* Ge₃Si₁₁C₂ in P1, neutral silicon vacancy (VSi) (site 9 of 11), supercell size: 32 atoms: DFT-r2SCAN average outward breathing displacement of the defect's nearest neighbours -0.480 Å, maximum host-atom displacement Δr_max 1.629 Å
* Pd2Pt3Te in C2/m: DFT-PBEsol E_f -0.10 eV atom⁻¹
* Al₂In₄PAs₅ in P3m1, neutral aluminum antisite on the arsenic site (AlAs) (site 5 of 5), supercell size: 36 atoms: DFT-HSE06 (remark: doubtful: the moment doesn't fit the electron count, so bands are partly filled on this k-mesh) calculated electronic gap between occupied and empty levels 0.000 eV, net spin magnetization integrated over the cell 1 Bohr magnetons, maximum site-projected spin moment 0.082 Bohr magnetons
* elpasolite-type K2LiFeF6 in Fm-3m, neutral Fe vacancy, 40-atom cell, from the pure elements: r²SCAN+rVV10 defect formation energy 11.34 eV